Calculated properties

gaseous Zr(NMe2)3(OSiH3), name: tris(dimethylamido)(siloxo)zirconium by G0W0@ωB97X-D3(BJ)//ωB97X-D3(BJ) (remark: not checked against measurements) -> BE of occupied level 13 (levels counted from the highest, degeneracies grouped) 19.7 eV, BE of occupied level 14 (levels counted from the highest, degeneracies grouped) 22.8 eV, BE of occupied level 15 (levels counted from the highest, degeneracies grouped) 26.9 eV, BE of occupied level 16 (levels counted from the highest, degeneracies grouped) 28.5 eV, BE of occupied level 17 (levels counted from the highest, degeneracies grouped) 36.1 eV
gaseous Mo(Me-amd), name: (N,N'-dimethylacetamidinato)molybdenum by G0W0@ωB97X-D3(BJ)//ωB97X-D3(BJ) (remark: not checked against measurements) -> BE of occupied level 13 (levels counted from the highest, degeneracies grouped) 11.8 eV, BE of occupied level 14 (levels counted from the highest, degeneracies grouped) 13.5 eV, BE of occupied level 15 (levels counted from the highest, degeneracies grouped) 14.0 eV, BE of occupied level 16 (levels counted from the highest, degeneracies grouped) 14.3 eV, BE of occupied level 17 (levels counted from the highest, degeneracies grouped) 14.7 eV, BE of occupied level 18 (levels counted from the highest, degeneracies grouped) 15.6 eV
gaseous Ir(hfac)(C2H4)2, name: bis(ethylene)(hexafluoroacetylacetonato)iridium by G0W0@ωB97X-D3(BJ)//ωB97X-D3(BJ) (remark: not checked against measurements) -> BE of occupied level 13 (levels counted from the highest, degeneracies grouped) 14.9 eV, BE of occupied level 14 (levels counted from the highest, degeneracies grouped) 14.9 eV, BE of occupied level 15 (levels counted from the highest, degeneracies grouped) 15.1 eV, BE of occupied level 16 (levels counted from the highest, degeneracies grouped) 15.4 eV, BE of occupied level 17 (levels counted from the highest, degeneracies grouped) 15.5 eV, BE of occupied level 18 (levels counted from the highest, degeneracies grouped) 15.7 eV
gaseous BF3(thf), name: trifluoro(tetrahydrofuran)boron by G0W0@ωB97X-D3(BJ)//ωB97X-D3(BJ) -> BE of occupied level 13 (levels counted from the highest, degeneracies grouped) 18.5 eV, BE of occupied level 14 (levels counted from the highest, degeneracies grouped) 18.6 eV, BE of occupied level 15 (levels counted from the highest, degeneracies grouped) 19.7 eV
gaseous Ir(CO)(NO), name: carbonyl(nitrosyl)iridium by G0W0@ωB97X-D3(BJ)//ωB97X-D3(BJ) (remark: not checked against measurements) -> BE of occupied level 13 (levels counted from the highest, degeneracies grouped) 36.8 eV
gaseous CoCp(CO), name: carbonyl(cyclopentadienyl)cobalt by G0W0@ωB97X-D3(BJ)//ωB97X-D3(BJ) (remark: not checked against measurements) -> BE of occupied level 13 (levels counted from the highest, degeneracies grouped) 13.1 eV, BE of occupied level 14 (levels counted from the highest, degeneracies grouped) 13.4 eV, BE of occupied level 15 (levels counted from the highest, degeneracies grouped) 13.6 eV, BE of occupied level 16 (levels counted from the highest, degeneracies grouped) 13.8 eV, BE of occupied level 17 (levels counted from the highest, degeneracies grouped) 15.6 eV, BE of occupied level 18 (levels counted from the highest, degeneracies grouped) 15.7 eV
gaseous PhOMe, name: anisole by G0W0@ωB97X-D3(BJ)//ωB97X-D3(BJ) -> BE of occupied level 13 (levels counted from the highest, degeneracies grouped) 19.8 eV
gaseous Ni(OH)(Me-amd), name: (N,N'-dimethylacetamidinato)(hydroxo)nickel by G0W0@ωB97X-D3(BJ)//ωB97X-D3(BJ) (remark: not checked against measurements) -> BE of occupied level 13 (levels counted from the highest, degeneracies grouped) 12.0 eV, BE of occupied level 14 (levels counted from the highest, degeneracies grouped) 12.0 eV, BE of occupied level 15 (levels counted from the highest, degeneracies grouped) 13.5 eV, BE of occupied level 16 (levels counted from the highest, degeneracies grouped) 13.7 eV, BE of occupied level 17 (levels counted from the highest, degeneracies grouped) 13.8 eV, BE of occupied level 18 (levels counted from the highest, degeneracies grouped) 14.2 eV
gaseous Hf(MeCp)2Me, name: methylbis(methylcyclopentadienyl)hafnium by G0W0@ωB97X-D3(BJ)//ωB97X-D3(BJ) (remark: not checked against measurements) -> BE of occupied level 13 (levels counted from the highest, degeneracies grouped) 16.6 eV, BE of occupied level 14 (levels counted from the highest, degeneracies grouped) 17.6 eV, BE of occupied level 15 (levels counted from the highest, degeneracies grouped) 18.0 eV, BE of occupied level 16 (levels counted from the highest, degeneracies grouped) 20.5 eV, BE of occupied level 17 (levels counted from the highest, degeneracies grouped) 21.3 eV, BE of occupied level 18 (levels counted from the highest, degeneracies grouped) 22.3 eV
gaseous TiCl4(NH3), name: amminetetrachlorotitanium by G0W0@ωB97X-D3(BJ)//ωB97X-D3(BJ) (remark: not checked against measurements) -> BE of occupied level 13 (levels counted from the highest, degeneracies grouped) 29.5 eV
gaseous Rh(CO)(N2), name: carbonyl(dinitrogen)rhodium by G0W0@ωB97X-D3(BJ)//ωB97X-D3(BJ) (remark: not checked against measurements) -> BE of occupied level 13 (levels counted from the highest, degeneracies grouped) 34.8 eV, BE of occupied level 14 (levels counted from the highest, degeneracies grouped) 35.6 eV
gaseous SeH(OiPr), name: hydrido(isopropoxo)selenium by G0W0@ωB97X-D3(BJ)//ωB97X-D3(BJ) (remark: not checked against measurements) -> BE of occupied level 13 (levels counted from the highest, degeneracies grouped) 22.2 eV, BE of occupied level 14 (levels counted from the highest, degeneracies grouped) 22.6 eV, BE of occupied level 15 (levels counted from the highest, degeneracies grouped) 24.9 eV, BE of occupied level 16 (levels counted from the highest, degeneracies grouped) 31.2 eV
gaseous BBrI, name: bromoiodoboron by G0W0@ωB97X-D3(BJ)//ωB97X-D3(BJ) (remark: not checked against measurements) -> BE of occupied level 13 (levels counted from the highest, degeneracies grouped) 25.2 eV
gaseous FeCpCl(CO), name: carbonylchloro(cyclopentadienyl)iron by G0W0@ωB97X-D3(BJ)//ωB97X-D3(BJ) (remark: not checked against measurements; a ground state's spin is unsure) -> BE of occupied level 13 (levels counted from the highest, degeneracies grouped) 11.0 eV, BE of occupied level 14 (levels counted from the highest, degeneracies grouped) 11.3 eV, BE of occupied level 15 (levels counted from the highest, degeneracies grouped) 11.4 eV, BE of occupied level 16 (levels counted from the highest, degeneracies grouped) 13.9 eV, BE of occupied level 17 (levels counted from the highest, degeneracies grouped) 14.3 eV, BE of occupied level 18 (levels counted from the highest, degeneracies grouped) 14.6 eV
gaseous Ga(tBu)2, name: bis(tert-butyl)gallium by G0W0@ωB97X-D3(BJ)//ωB97X-D3(BJ) (remark: not checked against measurements) -> BE of occupied level 13 (levels counted from the highest, degeneracies grouped) 15.9 eV, BE of occupied level 14 (levels counted from the highest, degeneracies grouped) 17.8 eV, BE of occupied level 15 (levels counted from the highest, degeneracies grouped) 18.0 eV, BE of occupied level 16 (levels counted from the highest, degeneracies grouped) 22.1 eV, BE of occupied level 17 (levels counted from the highest, degeneracies grouped) 25.0 eV, BE of occupied level 18 (levels counted from the highest, degeneracies grouped) 25.2 eV
gaseous RhCp(PF3), name: (cyclopentadienyl)(trifluorophosphine)rhodium by G0W0@ωB97X-D3(BJ)//ωB97X-D3(BJ) (remark: not checked against measurements; a ground state's spin is unsure) -> BE of occupied level 13 (levels counted from the highest, degeneracies grouped) 16.8 eV, BE of occupied level 14 (levels counted from the highest, degeneracies grouped) 17.9 eV, BE of occupied level 15 (levels counted from the highest, degeneracies grouped) 18.0 eV, BE of occupied level 16 (levels counted from the highest, degeneracies grouped) 18.4 eV, BE of occupied level 17 (levels counted from the highest, degeneracies grouped) 18.7 eV, BE of occupied level 18 (levels counted from the highest, degeneracies grouped) 21.9 eV